{"formula": "[ZnI2(H2O)2] dissolved in water", "case": "tetrahedral, singlet", "xc": "B3LYP-D4/C-PCM with no outer waters", "d(Zn–I) [Å]": 2.580, "d(Zn–OH2) [Å]": 2.088}